DFT results

Crystal	Case	Functional	Remark	Free energy of the product complex with respect to the isolated reactants at 25 °C [kJ mol⁻¹]
Si-N hydrolysis at SiF2-NH in the silicon nitride model ring SiF2NH(SiH2NH) (aq)	associative mechanism, in pure water, 3 extra water molecules treated explicitly	LC-ωPBE-D3(BJ)/SMD//B3LYP-D4	this method missed its lab check	-120.8
cleavage of the Si–Si bond in the Si cluster model Si(SiH3)(OH)2-SiH3 by aqueous F⁻	A-type (associative) path, +1 explicit H2O, 1 M etchant	PBE0-D3(BJ)/SMD//B3LYP-D4	this method missed its lab check; with so few waters the separated reactants lie too high, so the etchant seems too reactive	-96.9
Si–N bond cleavage in the silicon nitride cluster model Si(NH2)F2-NHSiH3 by two HF molecules in aqueous solution	3 additional explicit water molecules, 1 M preassociated etchant, associative pathway	ωB97M-V/SMD//B3LYP-D4	this method missed its lab check	-123.8
aqueous-phase silicon–nitrogen bond hydrolysis assisted by NH3 in silicon nitride modeled as the Si(NHSiH3)F2-NHSiH3 cluster	1 M etchant, 3 more waters treated explicitly, associative channel	LC-ωPBE-D3(BJ)/SMD//B3LYP-D4	this method missed its lab check	-40.8
Sn(CH3)2(OH)-OSn(OH)2CH3 cluster (model of a Sn-oxo resist) undergoing Sn-O bond cleavage by HF2⁻ in aqueous solution	with 3 extra explicit water molecules and 1 M etchant, route where the new group first attaches to the metal	PBE0-D3(BJ)/SMD//B3LYP-D4	this method missed its lab check; includes the metal's uptake of water; the metal may hold too few waters; forms with a further bridge, which can be much lower, were left out	-20.8
aqueous Si-Si cleavage reaction between HF and the Si(OH)3-SiH2SiH3 cluster model of silicon	1 M etchant, 3 more waters treated explicitly, associative channel	LC-ωPBE-D3(BJ)/SMD//B3LYP-D4	this method missed its lab check	-92.9
aqueous-phase oxidation of the germanium–silicon bond in GeH(OH)2-SiH3 (a model cluster for SiGe) using H2O2 as the oxidant along with HCl	microsolvated by 3 additional waters, 1 M etchant with its components preassociated, oxidation via a stepwise route	ωB97M-V/SMD//B3LYP-D4	this method missed its lab check	-453.0
reaction of aqueous HF2⁻ with Sn(OH)3–OIn(OH)2(H2O) breaking the Sn–O bond (cluster model of an oxide of In, Ga, Zn or Sn, e.g. IGZO or ITO)	with 3 extra explicit water molecules and 1 M etchant, route where the new group first attaches to the metal	ωB97M-V/SMD//B3LYP-D4	this method missed its lab check; includes the metal's uptake of water; the metal may hold too few waters; forms with a further bridge, which can be much lower, were left out	-121.9
aqueous-phase oxidation of the germanium–silicon bond in Ge(SiH3)2(OH)-SiH3 (a model cluster for SiGe) using H2O2 as the oxidant along with HCl	microsolvated by 3 additional waters, 1 M etchant with its components preassociated, oxidation via a stepwise route	r2SCAN-D4/SMD//B3LYP-D4	this method missed its lab check	-436.3
Si–N bond cleavage in the silicon nitride cluster model Si(NH2)(OH)2-N(SiH3)2 by HF with H3PO4 in aqueous solution	3 additional explicit water molecules, 1 M preassociated etchant, associative pathway	PBE0-D3(BJ)/SMD//B3LYP-D4	this method missed its lab check	-62.9
scission of the silicon–oxygen bond of Si(OH)3-OB(OH)2, a cluster model of borosilicate glass, by HF2⁻ accompanied by NH4⁺ in water	3 additional explicit water molecules, 1 M preassociated etchant, associative pathway	ωB97M-V/C-PCM//B3LYP-D4	this method missed its lab check	4.8
the aqueous cleavage of the Ge-O bond of Ge(OH)F2-OSiH3 (a cluster model of SiGe's oxide) by HF with H3O⁺	3 further explicit waters, etchant at 1 mol/L, its parts already together, associative path	LC-ωPBE-D3(BJ)/SMD//B3LYP-D4	this method missed its lab check	-13.8
the aqueous cleavage of the Si-N bond of Si(CH3)2(NH2)-NHSiH3 (a cluster model of SiCN) by H2PO4⁻	3 further explicit waters, etchant at 1 mol/L, associative path	ωB97M-V/SMD//B3LYP-D4	this method missed its lab check	-15.1
the aqueous cleavage of the Ga-O bond of Ga(OH)2(H2O)-OSi(OH)3 (a cluster model of a silicate of Ga) by HF with H3O⁺	3 further explicit waters, etchant at 1 mol/L, its parts already together, a path on which the metal first binds the new group	PBE0-D3(BJ)/SMD//B3LYP-D4	this method missed its lab check; includes the metal's uptake of water; the metal may hold too few waters; forms with a further bridge, which can be much lower, were left out	-30.0
aqueous Si–O cleavage of Si(OH)F2-OH by the H3PO4/H3O⁺ pair	3 additional explicit water molecules, 1 M preassociated etchant, associative pathway	PBE0-D3(BJ)/SMD//B3LYP-D4	this method missed its lab check	24.2
low-k OSG hydrolysis in water with H3PO4 assisting (cluster Si(CH3)(OH)2-OSiH3, Si-O bond broken)	1 M etchant, 3 more waters treated explicitly, associative channel	r2SCAN-D4/SMD//B3LYP-D4	this method missed its lab check; a structure keeps a stray imaginary mode	22.6